{"compound": "Mg3CdTe4", "space_group": "P-43m", "system": "Si on Mg's site, an ordered alloy", "method": "DD-RSH-CAM", "minimum Si–Te interatomic distance in charge state +2 [Å]": 2.54, "distance of the Si atom from the lattice site, charge +2 [Å]": 0.02, "minimum Si–Te interatomic distance in charge state -1 [Å]": 2.76, "distance of the Si atom from the lattice site, charge -1 [Å]": 1.40, "minimum Si–Cd interatomic distance in charge state -2 [Å]": 2.61, "distance of the Si atom from the lattice site, charge -2 [Å]": 0.84}